Calculated properties

Formula  Symmetry  System  Method  Result
beta-Si3N4  -  P-on-Si substitution neighboring a H interstitial defect (P_Si–H_i), charge state 0, Cs symmetry  RPBE at r2SCAN's lattice  H–N bond length at the defect 1.009 angstrom; H···N distance from the defect H atom to the nearest acceptor it points toward 2.222 angstrom
c-BN  -  vacant B site neighboring a H interstitial defect (Va_B–H_i), q = 0, C3v  RPBE at r2SCAN's lattice  H–N bond length at the defect 1.028 angstrom; H···N distance from the defect H atom to the nearest acceptor it points toward 1.999 angstrom
wurtzite AlN  -  H interstitial defect neighboring a native N interstitial (H_i–N_i), charge state 0, C1 symmetry  HSE06 at r2SCAN's lattice  H–N bond length at the defect 1.022 angstrom; H···N distance from the defect H atom to the nearest acceptor it points toward 2.128 angstrom
wurtzite GaN  P63mc, no. 186  Al-on-Ga substitution neighboring a H interstitial defect (Al_Ga–H_i), charge state +1, Cs symmetry  r2SCAN meta-GGA  H–N bond length at the defect 1.011 angstrom; average Al–N bond length over 4 bonds to the defect Al 1.885 angstrom; net spin magnetic moment 0 μ_B
zinc blende ZnSe  F-43m, no. 216  N-on-Se substitution neighboring a H interstitial defect (N_Se–H_i), q = 0, C3v  HSE06 at r2SCAN's lattice  d(H–N) at the defect (64-atom host supercell, 1 k-point) 1.020 angstrom
diamond-cubic Ge  Fd-3m  N on Ge's site next to interstitial H, at the measured lattice, charge 0, C3v symmetry  DFT (PBEsol)  d(H–N) at the defect (64-atom host supercell, 1 k-point) 1.071 angstrom